Simulation summary

Compound, Space group, Case, Method, Remark, Result
NiCu2Al, I-4m2, "(1 0 0) slab, slab thickness = 7.2 Å", r2SCAN, doubtful, density of states within about 0.2 eV of the Fermi energy 0.387 states/eV per atom
Gd2Tl, P63/mmc, -, PBEsol, -, density of states within about 0.2 eV of the Fermi energy 1.023 states/eV per atom; spin polarization near the Fermi level 34.82 %; largest on-site spin moment 7.454 μ_B
TiGaAl, I41/amd, "(0 0 1) slab, slab thickness = 12.0 Å", r2SCAN, -, density of states within about 0.2 eV of the Fermi energy 0.443 states/eV per atom
Ba2LuWO6, Fm-3m, "(110) surface, 11.7 Å film", r2SCAN, -, density of states within about 0.2 eV of the Fermi energy 0.402 states/eV per atom
Y2NiP, Amm2, "(010) surface, 11.6 Å film", PBEsol, -, density of states within about 0.2 eV of the Fermi energy 0.938 states/eV per atom
MgLaPd, P-62m, "(10-10) slab, slab thickness = 6.6 Å", HSE06, -, density of states within about 0.2 eV of the Fermi energy 0.691 states/eV per atom
TiMoCu, P4/nmm, "(1 0 0) slab, slab thickness = 7.8 Å", HSE06, -, density of states within about 0.2 eV of the Fermi energy 0.683 states/eV per atom
FeCo6Ga5, Cmmm, "(010) surface, 6.0 Å film", PBEsol, -, density of states within about 0.2 eV of the Fermi energy 0.811 states/eV per atom; spin polarization near the Fermi level -39.53 %; largest on-site spin moment 2.551 μ_B
Ca2NiCu, R3m, "(11-20) slab, slab thickness = 8.1 Å", WC, -, density of states within about 0.2 eV of the Fermi energy 0.674 states/eV per atom
Fe5CoPt4, Pmmm, "(1 1 0) slab, slab thickness = 6.5 Å", vdW-DF2, -, density of states within about 0.2 eV of the Fermi energy 1.077 states/eV per atom; spin polarization near the Fermi level -51.14 %; largest on-site spin moment 2.892 μ_B
Eu2O2S, P-3m1, "(11-20) surface, 3.8 Å film", PBEsol+SOC, -, density of states within about 0.2 eV of the Fermi energy 1.603 states/eV per atom; largest on-site spin moment 6.080 μ_B; maximum on-site orbital magnetic moment (absolute value) 1.004 μ_B
CsCl-type YAl, -, -, HSE06, -, density of states within about 0.2 eV of the Fermi energy 0.275 states/eV per atom; mean Fermi speed 7.406 10⁵ m/s